First-principles data

When TiNb2Te4Se2 (R3m) is calculated with HSE, the computed band gap is 0.00 eV. We ran HSE on Sc2RhPuO8 (Cmmm) and found that its computed band gap is 1.51 eV. We ran r²SCAN on Na2CdThS4 (P2/m) and found that its computed band gap is 2.48 eV. We ran HSE on Sr2CoPdN (P4/mmm) and found that its computed band gap is 0.00 eV. When C7H13EuN2O12 (P-1) is calculated with HSE, the computed band gap is 2.96 eV. When Na2SiSe4 (C2/m) is calculated with r2SCAN+rVV10, the computed band gap is 1.19 eV. When AuScSe2 (R-3m) is calculated with HSE, the computed band gap is 1.54 eV. When K3Cr2VSe6 (C2/m) is calculated with r²SCAN, the computed band gap is 0.45 eV. We ran HSE on KSn2MoF8 (P-1) and found that its computed band gap is 3.40 eV. When Zn7Sb2O12 (C2/c) is calculated with HSE, the computed band gap is 2.61 eV. When C3H7CdNO6 (Pna21) is calculated with HSE, the computed band gap is 6.64 eV. When AuBrF6 (P21) is calculated with HSE, the computed band gap is 3.93 eV.